DFT results

Calculations on the neutral oxygen vacancy (V<sub>O</sub>) (on the site with bonds of Zr 2.03, Hf 2.13, Zr 2.16 Å) in ordered ferroelectric HZO (net charge 0) with HSE06 (remark: this method missed its lab check) yield an energy of formation taking half the total energy of an isolated O<sub>2</sub> molecule as the reference of 6.46 eV.
With r2SCAN, we obtain for a Schottky pair in NaCl (rock-salt) a formation energy for well-separated, fully charged defects of 2.27 eV.